First-principles data

Within DD-PBE0 on HSE06 geometries, Mg_In–V_In in bixbyite indium sesquioxide (Ia-3) (charge -1, spin 1/2, on the In site with 6 O at a mean 2.18 Å and the In site with 6 O at a mean 2.19 Å, about C1 symmetry, nucleus: In with 6 O at 2.11 to 2.47 Å, 2.47 Å from the atom with the most spin) (remark: the isotropic part lacks core polarization) is found to have an isotropic hyperfine coupling constant a_iso for ¹¹⁵In of -36.2 MHz and an axial hyperfine parameter b for indium-115 (with A∥ = a + 2b) of -0.43 MHz.